Computed values

tetragonal Mg-Ir-Zn compound Mg4IrZn (space group I4/m, no. 87); mBEEF; density of states within about 0.4 eV of the Fermi energy 0.419 states/eV per atom
monoclinic Nb-W-Al compound NbW6Al (space group C2/m, no. 12); r²SCAN; density of states within about 0.4 eV of the Fermi energy 0.584 states/eV per atom